Computed values

With SevenNet-0 (machine-learned potential), we obtain for DyTi2Co2 [I4/mmm] (under uniaxial strain of -0.75% in the [100] direction) (remark: doubtful: it relaxed to a cell whose proportions differ from the given one's by over 8%) a total energy per atom referenced to zero strain of 0.265 meV per atom and a uniaxial normal stress (compression negative) of -0.674 GPa. With MACE-MPA-0 (machine-learned potential), we obtain for TaNb5S6 [P-31m] (biaxially strained by +1% in the (0001) plane) a total energy per atom referenced to zero strain of 2.667 meV per atom and a mean in-plane normal stress in the tension-positive convention of 2.723 GPa.